First-principles data

Q: What does BEEF-vdW on rev-vdW-DF2 geometries give for an ordered monolayer of the amine C10H6F17N (R-NH2 → RNH2*, R = 1H,1H,2H,2H-perfluorodecyl) on clean Ru(0001) (surface density 3.17 molecules per nm², 2 in each cell) (remark: this kind of calculation missed its lab check; such changes were mostly too negative)?
A: The work-function modification Δϕ due to the coating is -1.30 eV.

Q: What does BEEF-vdW on rescaled rev-vdW-DF2 geometries give for Mg_Si in Ti5Si3(0001) (top surface layer, Si/Ti-terminated) (Mg displaced from the lattice site after relaxation) (remark: the same calculation in rev-vdW-DF2 missed its lab check on pure metals; not fully relaxed)?
A: The E_sub (Mg replacing Si, solid Mg and Si as references) is 1.79 eV.